When monoclinic Ga3Pd2Mg2 (No. 12) is calculated with TM, the calculated band gap is 0.00 eV.